Simulation summary

Crystal  Space group  System  Theory  Remark  Result
InLaZn2(001)  Pmma  thickness t = 7.7 Å  SevenNet-l3i5 (machine-learned potential)  -  surface energy 0.3 J/m2
RuPd3Si3Ge  Pm  -  optPBE-vdW  -  volume 15 Å³/atom
CrRh4  -  film with its surfaces parallel to the (110) planes, ~13 Å thick ({210} of the parent cubic lattice), outermost Rh replaced by Co  DFT-PBEsol  -  mean distance to the nearest neighbour 2.514 Å; height between the outermost atoms 11.13 Å; distance from a replaced site to the nearest atom of the rest of the film 2.397 Å
GaMg14Sn  P-6m2  neutral Ga_Mg (next to 12 Mg), cell size N_atoms = 32  DFT-HSE06  -  density of states within about 0.4 eV of the Fermi level 0.366 states/eV per atom
Hf2S8SnV  P2/m  -  r2SCAN+D3(BJ)  -  formation energy -1.3 eV/atom
As4Ba3Mg2(010)  C2/m  thickness t = 6.8 Å  DFT-HSE06  -  electron affinity 3.0 eV
AsCdPPb  Cc  -  PET-OMat-S (machine-learned potential)  -  shear modulus (Hill average) 19.52 GPa; Young's modulus (Hill average) 51.12 GPa; Poisson's ratio (Hill average) 0.309; longitudinal speed of sound in a polycrystal 3.435 km/s; transverse speed of sound in a polycrystal 1.805 km/s; elastic Debye temperature 194.6 K
RbVSe2  Fddd  neutral Se vacancy, 32-atom cell, from the pure elements  DFT-r2SCAN  doubtful: the cell isn't fully relaxed  formation energy 3.1 eV
BaGe2Sb2  C2/m  -  DFT-PBEsol  -  volume 29 Å³/atom
Ca3Se4Sn  -  film with its surfaces parallel to the (110) planes, ~12 Å thick ({100} of the parent cubic lattice), outermost Ca replaced by Mg  HISS  -  theoretical smallest direct gap 1.985 eV
Al2CoCu2(110)  I4mm  thickness t = 8.4 Å  HISS  -  density of states within about 0.2 eV of the Fermi level 0.237 states/eV per atom; spin polarisation near the Fermi level 13.08 %; largest spin moment on one atom 1.901 μB
D019 Ir3Mo  -  Fe_Mo, 1/6 substitution  DFT-PBEsol  -  density of states within about 0.4 eV of the Fermi level 0.599 states/eV per atom; spin polarisation near the Fermi level 3.00 %; net spin moment of the cell 4.162 μB; largest spin moment on one atom 3.005 μB
Au2Cu16Pt3Zn3  P1  dopants close together  DFT-r2SCAN  -  density of states within about 0.4 eV of the Fermi level 0.330 states/eV per atom
Ti6RuFe  -  (100) film, about 11 Å thick ({110} on the underlying tetragonal axes), with Ni for the outermost Fe  HISS  -  density of states within about 0.2 eV of the Fermi level 0.724 states/eV per atom
AtBiS  P21/m  Br_At, 1/8 substitution  HISS  -  theoretical widest gap near the Fermi level 2.101 eV; theoretical gap between filled and empty levels 2.101 eV
La6RhZn2  P-62m  neutral Rh_Zn, 27-atom simulation cell, with respect to the elemental phases  DFT-HSE06  doubtful: it includes the strain energy of another functional's geometry  formation energy -1.1 eV
Cd2HgSe4Zn  P-4m2  -  DFT-HSE06  -  theoretical widest gap near the Fermi level 1.102 eV; theoretical gap between filled and empty levels 1.102 eV
Co6Ge4ScSi2(10-11)  P6/mmm  thickness t = 11.2 Å  DFT-HSE06  -  density of states within about 0.2 eV of the Fermi level 0.324 states/eV per atom
AgAuBr4Cl2Cs2  I4/mmm  Se_Cl, 1/8 substitution  DFT-r2SCAN  -  net spin moment of the cell 1 μB; largest spin moment on one atom 0.661 μB
CoNiPdPt  I-4m2  -  EAM (force field)  -  shear modulus (Hill average) 60.20 GPa; Young's modulus (Hill average) 164.9 GPa; elastic constant C11 269.5 GPa; elastic constant C12 179.6 GPa; elastic constant C13 191.6 GPa; elastic constant C33 236.3 GPa
CaMg2S3(010)  Immm  thickness t = 10.8 Å  DFT-r2SCAN  -  electron affinity 1.7 eV
Fe5Sn  C2/m  (110) surface, 14.2 Å film  HSE12s  -  work function 3.6 eV
BiCa2K2Sb  P4mm  -  DFT-r2SCAN  -  lattice constant a 5.361 Å; lattice constant c 8.343 Å
Cs4Fe2O5  C2/c  neutral V_O (site 2 of 3), 44-atom simulation cell, with respect to the elemental phases  DFT-HSE06  not the ground state; doubtful: it includes the strain energy of another functional's geometry  formation energy 3.3 eV